Computed values

Crystal & Case & Method & Remark & Result \\
\hline
H₂O + SiH₃(OH) → SiH₂(OH)₂ + H₂ (in water) & un-ionized molecules at 1 M in pure water, without explicit solvation & LC-ωPBE-D3(BJ)/SMD//B3LYP-D4 & checked against only a few measurements & ΔG_rxn at 25 °C -79.7 kJ/mol \\
H₂O₂ + Sn(OH)(OSnOH) → Sn(OH)(OOH) + Sn(OH)₂ (in water) & un-ionized molecules at 1 M in pure water, without explicit solvation & PBE0-D3(BJ)/SMD//B3LYP-D4 & checked against only a few measurements & ΔG_rxn at 25 °C -2.0 kJ/mol \\
H₃PO₄(aq) + Al(OH)₂(PH₂)(H₂O)(aq) → P(O)(OH)₂(OAl(OH)₂(H₂O))(aq) + PH₃(aq) & un-ionized molecules at 1 M in pure water, without explicit solvation & LC-ωPBE-D3(BJ)/SMD//B3LYP-D4 & checked against only a few measurements & ΔG_rxn at 25 °C -126.5 kJ/mol \\
aqueous reaction HF + H16Ge10 (SMILES [GeH2]1[GeH]2[GeH2][GeH]3[GeH2][GeH]1[GeH2][GeH]([GeH2]2)[GeH2]3) → H17FGe10 (SMILES [F][GeH]1[GeH2][GeH]2[GeH2][GeH]([GeH3])[GeH2][GeH]([GeH2]1)[GeH2]2) & un-ionized molecules at 1 M in pure water, without explicit solvation & LC-ωPBE-D3(BJ)/SMD//B3LYP-D4 & checked against only a few measurements; the continuum hydrates HF too weakly & ΔG_rxn at 25 °C 18.9 kJ/mol \\
SiF₃(SiH₂SiH₃) + H₂O → SiF₃(OH) + Si₂H₆ (in water) & un-ionized molecules at 1 M in pure water, without explicit solvation & ωB97M-V/SMD//B3LYP-D4 & checked against only a few measurements & ΔG_rxn at 25 °C -117.0 kJ/mol; reaction energy (electronic, no ZPE or thermal corrections) -97.8 kJ/mol \\
formation of SiF₃(OH) and SiH(GeH₃)(SiH₃)₂ from SiF₃(Si(GeH₃)(SiH₃)₂) and H₂O in aqueous solution & un-ionized molecules at 1 M in pure water, without explicit solvation & ωB97M-V/C-PCM//B3LYP-D4 & checked against only a few measurements & ΔG_rxn at 25 °C -111.1 kJ/mol \\
HF + Si(OH)₃(CH₂SiF₃) → Si(OH)₃(CH₃) + SiF₄ (in water) & un-ionized molecules at 1 M in pure water, without explicit solvation & r²SCAN-D4/SMD//B3LYP-D4 & checked against only a few measurements; the continuum hydrates HF too weakly & ΔG_rxn at 25 °C -102.6 kJ/mol \\
HOCl + Si(OH)₃(GeH₃) → HCl + Si(OH)₃(OGeH₃) (in water) & un-ionized molecules at 1 M in pure water, without explicit solvation & DLPNO-CCSD(T)/CBS//B3LYP-D4 plus ωB97M-V/SMD solvation & checked against only a few measurements & ΔG_rxn at 25 °C -386.6 kJ/mol \\
the aqueous reaction H2O2 + Si(OH)2(NHSiH3)2 → SiH3(NH2) + Si(OH)2(OOH)(NHSiH3) & undissociated molecules at 1 mol/L in pure water, no explicit solvent & ωB97M-V/SMD//B3LYP-D4 & checked against only a few measurements & ΔG_rxn at 25 °C -13.9 kJ/mol; reaction energy (electronic, no ZPE or thermal corrections) -10.5 kJ/mol \\
HCl + Si(OH)₃(OGeF₃) → Si(OH)₄ + GeF₃Cl (in water) & un-ionized molecules at 1 M in pure water, without explicit solvation & PBE0-D3(BJ)/SMD//B3LYP-D4 & checked against only a few measurements & ΔG_rxn at 25 °C -23.8 kJ/mol \\
aqueous reaction SiF₃(Ge(GeH₃)₃) + H₂O₂ → SiF₃(OGe(GeH₃)₃) + H₂O & un-ionized molecules at 1 M in pure water, without explicit solvation & r²SCAN-D4/SMD//B3LYP-D4 & checked against only a few measurements & ΔG_rxn at 25 °C -443.6 kJ/mol \\
H₃PO₄ + TiF₃(NH₂) reaction leading to NH₃ + TiF₃(OP(O)(OH)₂) in an aqueous medium & un-ionized molecules at 1 M in pure water, without explicit solvation & PBE0-D3(BJ)/SMD//B3LYP-D4 & checked against only a few measurements & ΔG_rxn at 25 °C -42.9 kJ/mol \\
aqueous reaction C6H16Si4 (SMILES C1[SiH]2C[SiH]3C[SiH]1C[SiH](C2)C3) + HF → C6H17FSi4 (SMILES C[SiH]1C[SiH]2C[SiH](F)C[SiH](C1)C2) & un-ionized molecules at 1 M in pure water, without explicit solvation & ωB97M-V/SMD//B3LYP-D4 & checked against only a few measurements; the continuum hydrates HF too weakly & ΔG_rxn at 25 °C -97.1 kJ/mol; reaction energy (electronic, no ZPE or thermal corrections) -130.8 kJ/mol \\
HCl + GeF₂(OH)(OSiH₃) → SiH₃(OH) + GeF₂Cl(OH) (in water) & un-ionized molecules at 1 M in pure water, without explicit solvation & DLPNO-CCSD(T)/CBS//B3LYP-D4 plus ωB97M-V/SMD solvation & checked against only a few measurements & ΔG_rxn at 25 °C -18.8 kJ/mol \\
Si(OH)(CH₃)₂(OSiH₃) + H₂O₂ → Si(OH)(CH₃)₂(OOH) + SiH₃(OH) (in water) & un-ionized molecules at 1 M in pure water, without explicit solvation & r²SCAN-D4/SMD//B3LYP-D4 & checked against only a few measurements & ΔG_rxn at 25 °C 20.0 kJ/mol \\
H₂O + Ga(OH)₂(OGaCl₂(H₂O))(H₂O) = GaCl₂(OH)(H₂O) + Ga(OH)₃(H₂O) (aqueous, left to right) & un-ionized molecules at 1 M in pure water, without explicit solvation & DLPNO-CCSD(T)/CBS//B3LYP-D4 plus ωB97M-V/SMD solvation & checked against only a few measurements & ΔG_rxn at 25 °C 35.6 kJ/mol \\